Simulation summary

- Cs3RbPb4Br12 (Pm): DFT-r2SCAN effective mass of electrons 0.69 m₀
- AgGaP2Se5S (P1): r2SCAN+D3(BJ) effective mass of electrons 0.24 m₀
- Pb₂SnBr₆ (R3̄m, No. 166): mTASK effective mass of electrons 0.67 m₀
- MgAs2 (I4122): DFT-r2SCAN effective mass of electrons 0.16 m₀
- ordered In₀.₅Al₀.₅Sb₀.₁₂₅As₀.₈₇₅ (R3m, No. 160): DFT-HSE06 (remark: doubtful: the gap is so narrow that the bands may be inverted) effective mass of electrons 0.07 m₀
- NaAgZnSiTe₄ (I4̄, No. 82): DFT-r2SCAN effective mass of electrons 0.16 m₀
- ordered Cd₀.₅Zn₀.₅I₁.₅Br₀.₅ (P1, No. 1): rev-vdW-DF2 effective mass of electrons 0.33 m₀
- TaIrSi (F4̄3m, No. 216): mTASK effective mass of electrons 0.26 m₀
- Li₂LaRhO₄ (P2/m, No. 10): DFT-r2SCAN (remark: doubtful) effective mass of electrons 2.32 m₀
- Cs₃TaO₂S₂ (Imm2, No. 44): DFT-PBEsol effective mass of electrons 0.55 m₀
- RbPbTlBr₆ (P312, No. 149): DFT-r2SCAN effective mass of electrons 1.10 m₀
- CsRbNa₂TiTe₄ (P2, No. 3): DFT-PBEsol (remark: doubtful) effective mass of electrons 1.72 m₀
- Ba2CaZn3O3S3 (R3): r2SCAN+D3(BJ)-ATM effective mass of electrons 0.27 m₀
- SrLuAgSe₃ (Cmcm, No. 63): DFT-r2SCAN effective mass of electrons 0.61 m₀
- NaKZnS₂ (P3m1, No. 156): DFT-r2SCAN effective mass of electrons 0.18 m₀
- Na₄TlI₅ (Immm, No. 71): DFT-PBEsol (remark: doubtful) effective mass of electrons 0.36 m₀